Computed values

Sc8As4S3 in C2/m by GGA-PBEsol → density of states within about 0.4 eV of the Fermi level 0.418 states/eV per atom, shear modulus (Hill average) 58.04 GPa, Young's modulus (Hill average) 143.3 GPa, Poisson's ratio (Hill average) 0.234
TiRhPtZn (100) in I-4m2, tetragonal, slab thickness = 6.0 Å by vdW-DF2 → density of states within about 0.2 eV of the Fermi level 0.869 states/eV per atom
LiAuBr2 in R-3m, rhombohedral by GGA-PBEsol → lattice constant a 3.955 Å, lattice constant c 22.86 Å, density 5.852 g/cm³, mean distance to the nearest neighbour 2.479 Å, mean distance from Li to its 6 nearest neighbours 2.676 Å
PdCuSn2 in P-3m1, trigonal by GGA-PBEsol → volume 19 Å³/atom
ordered CdS0.4Se0.6 (100) in Imm2, orthorhombic, slab thickness = 4.2 Å by r²SCAN → ionization potential 6.1 eV
312 MAX phase Zr3C2Sn, neutral vacancy on the zirconium sublattice (3-fold site), 36-atom supercell, elemental reference states by HSE (remark: doubtful: it includes the strain energy of another functional's geometry) → formation energy 5.3 eV
NbW4Mo (110) in Amm2, orthorhombic, slab thickness = 7.8 Å by GGA-PBEsol → surface energy 3.7 J/m2
NiCu3 (110) in P4/mmm, tetragonal, slab thickness = 7.1 Å by HSE → density of states within about 0.2 eV of the Fermi level 0.326 states/eV per atom
ordered Ga0.6Al0.4P0.8Sb0.2 (010) in Imm2, orthorhombic, slab thickness = 4.0 Å by HSE → calculated smallest direct gap 1.687 eV
Ni2AlO4 in I41/amd, Co substituting for Al, 1 in 4 by HSE (remark: doubtful: the cell isn't fully relaxed) → density of states within about 0.4 eV of the Fermi level 0.075 states/eV per atom, spin polarisation near the Fermi level 99.58 %, net spin moment of the cell 14 μB, largest spin moment on one atom 2.555 μB
HP2-SiS2, iridium substituting for silicon (site 1 of 3), sublattice concentration 1/12 by optB88-vdW (remark: doubtful: it includes the strain energy of another functional's geometry) → substitution energy 3.1 eV
ScTlGeCl6 (11-20) in P312, trigonal, slab thickness = 6.7 Å by GGA-PBEsol → ionization potential 6.9 eV
CsIBr in Cm, monoclinic by HSE → density 3.401 g/cm³, mean distance to the nearest neighbour 3.203 Å, lattice constant a 9.602 Å, lattice constant b 7.178 Å, lattice constant c 9.635 Å, β of the conventional cell 92.27 °
ZrTe, 2D sheet by HSE12s (remark: doubtful) → calculated gap between filled and empty levels 0.076 eV
BaLa2O4 in Fd-3m, cubic, hafnium substituting for lanthanum, sublattice concentration 1/8 by HSE (remark: doubtful) → net spin moment of the cell 0.000 μB, largest spin moment on one atom 0.000 μB
TaNbMoP3 (010) in Cm, monoclinic, slab thickness = 4.9 Å by HSE03+SOC (remark: doubtful: it includes the strain energy of another functional's geometry) → surface energy 2.3 J/m2
LaRhNiSnSb (100) in P4/nmm, tetragonal, slab thickness = 8.8 Å by GGA-PBEsol (remark: doubtful) → density of states within about 0.2 eV of the Fermi level 0.586 states/eV per atom
ZnInNO in Pmc21, (010) surface, 5.8 Å film by PET-OMat-S (machine-learned potential) (remark: doubtful: the cells may differ in a second way, such as a distortion that only some of them made, so their differences needn't come from the stated change) → surface energy 0.4 J/m2
LaRhGa in P4/nmm, tetragonal, neutral interstitial hydrogen atom, 24-atom supercell, elemental reference states by PET-OMAD-S (machine-learned potential) → formation energy -0.8 eV
ScCu4In3O8 in P2/m, monoclinic, neutral vacancy on the copper sublattice (site 2 of 2), 32-atom supercell, elemental reference states by r²SCAN → formation energy 1.3 eV
SrNiIn4 (110) in Cmcm, orthorhombic, slab thickness = 8.6 Å by PET-OMat-S (machine-learned potential) → surface energy 0.6 J/m2
IrNiSn4 (101) in P4/mmm, tetragonal, slab thickness = 3.6 Å by r2SCAN+rVV10 → surface energy 1.0 J/m2
Zr2TiSn in P4/mmm, tetragonal, neutral antisite titanium on the tin sublattice, 32-atom supercell by HSE → density of states within about 0.4 eV of the Fermi level 0.862 states/eV per atom
FeRhPdZn in F-43m, cubic, neutral vacancy on the rhodium sublattice, 32-atom supercell by r²SCAN → density of states within about 0.4 eV of the Fermi level 0.531 states/eV per atom, spin polarisation near the Fermi level -53.55 %, net spin moment of the cell 32.41 μB, largest spin moment on one atom 3.468 μB